Simulation summary

r2SCAN+U run on gillespite-type BaCrSi4O10 finished: field gradient Vzz (Ba) = -1.85 ×10²¹ V/m², field gradient's asymmetry (Ba) = 0.00, quadrupole coupling size (Ba) = 10.6 MHz, highest NQR line (Ba) = 5.28 MHz, field gradient Vzz (Cr) = 6.81 ×10²¹ V/m², field gradient's asymmetry (Cr) = 0.00
r2SCAN+rVV10 run on monoclinic MoO2(TeO3) (space group P2_1/c) finished: field gradient Vzz (Mo) = -6.95 ×10²¹ V/m², field gradient's asymmetry (Mo) = 0.90, quadrupole coupling size (Mo) = 3.70 MHz, highest NQR line (Mo) = 0.994 MHz, field gradient Vzz (Te) = -45.5 ×10²¹ V/m², field gradient's asymmetry (Te) = 0.28
r2SCAN run on rhombohedral Cs2Ca(SeO3)2 (space group R-3m) finished: field gradient Vzz (Cs) = -1.21 ×10²¹ V/m², field gradient's asymmetry (Cs) = 0.00, quadrupole coupling size (Cs) = 0.100 MHz, highest NQR line (Cs) = 0.021 MHz, field gradient Vzz (Ca) = -0.52 ×10²¹ V/m², field gradient's asymmetry (Ca) = 0.00
r2SCAN+U run on orthorhombic Cs2KPuO5 (space group Immm) finished: field gradient Vzz (Cs) = -16.6 ×10²¹ V/m², field gradient's asymmetry (Cs) = 0.05, quadrupole coupling size (Cs) = 1.38 MHz, highest NQR line (Cs) = 0.296 MHz, field gradient Vzz (K) = 2.91 ×10²¹ V/m², field gradient's asymmetry (K) = 0.10